DFT results

## CdAu2Ag6Zn3 (space group C2/m)
r²SCAN+SOC results
remark: doubtful: it includes the strain energy of another functional's geometry
mixing enthalpy with respect to P4/mmm AuAg2Zn and P4/mmm CdAg2Zn: 3.167 meV per atom